Q: What does rev-vdW-DF2 give for the band of the umbrella of CH3 bonded to O (3 modes per cell) at the reacting site after the step O-H* + Si(nPr)(OMe)3 → O-Si(OMe)3* + C3H8 on amorphous SiO2 surface with 4.1 OH groups per nm² (1.5 nm² cell) (remark: such values missed their lab check in r2SCAN+rVV10; one small patch, and a learned potential made the glass; the product may have lower forms)?
A: The intensity-weighted mean harmonic frequency is 1429 cm-1.